formula, case, theory, theoretical smallest valence-to-conduction band gap at the same k-point [eV]
pyrochlore lanthanum zirconate, "-2.4% strain along [001], no Poisson relaxation", HSE06@PBE, 5.569